When O(i) in Y3ScO6 (space group R-3) is calculated with HSE06, the trap level E_t − E_v (+/2+) is 0.16 eV, the trap depth E_c − E_t (+/2+) is 6.03 eV, the trap level E_t − E_v (0/+) is 0.85 eV, the trap depth E_c − E_t (0/+) is 5.34 eV, the trap level E_t − E_v (2-/0) is 2.53 eV and the trap depth E_c − E_t (2-/0) is 3.66 eV.